Simulation summary

BaAg7FeV7F48 in C2/m by r2SCANh => theoretical density 4.14 g/cm3, E_compound − E_competing phases 34 meV atom⁻¹
Rb2Pb2Ti2O7 in No. 164 by r2SCAN meta-GGA => ε∞ (r2SCAN) 3.62
CuSn2As3 in Cc, (11-1) surface by r2SCAN+rVV10 => specific surface energy 0.73 J/m^2
Ba2Os2Cu4As3P2 in I4/mmm by r2SCAN meta-GGA => theoretical density 7.91 g/cm3, cohesive energy (E_coh) 4.49 eV per atom, electronic density of states at the Fermi level N(EF) 0.476 per eV per atom